Computed values

We ran RPBE on a single Mo adatom on the Cu(111) surface alloy with 25 at.% Ir in the outermost layer (remark: the same calculation in r2SCAN+rVV10 missed its lab check on metal adatoms; the adatom is metastable, as it's lower once it enters or rearranges the surface; the added element's arrangement is assumed) and found that its adsorption energy from the free atom (negative if bound) is -3.095 eV.